Q: What does r2SCAN give for triclinic AuFeClBr3 (P1) (remark: doubtful: it includes the strain energy of another functional's geometry)?
A: The heat of formation is -0.65 eV per atom.

Task: estimate the PET-OMAD-S (machine-learned potential) result for rhombohedral NbVRu3Pb2 (R3m).
Answer: mean atomic volume 17.3 A^3/atom